Computed values

[r²SCAN] iron titanium telluride (FeTiTe₂) (space group P-3m1): density ρ = 6.64 g/cm³, cohesive energy per atom = 3.86 eV per atom, total density of states (TDOS) at EF = 0.434 per eV per atom
[r2SCAN+rVV10] lanthanum gallium iodide (LaGaI) (space group P-3m1): density ρ = 5.76 g/cm³, decomposition energy (negative if stable) = -49 meV atom⁻¹, cohesive energy per atom = 4.21 eV per atom, total density of states (TDOS) at EF = 0.14 per eV per atom